DFT results

Formula & Symmetry & Case & Method & Remark & Highest zone-center phonon [cm-1] \\
\hline
BiAsSeTe2 & R-3m & on the lattice of BiSbSeTe2 & rVV10 & without LO-TO splitting & 169 \\
Fe4Pt5 & I4/mmm, no. 139 & - & MACE-MPA-0 (machine-learned potential) & without LO-TO splitting & 215 \\
MgBe3S2Te2 & Amm2 & - & r2SCAN & without LO-TO splitting & 547 \\
Ta2VGe6 & C222, no. 21 & - & SevenNet-l3i5 (machine-learned potential) & without LO-TO splitting & 258 \\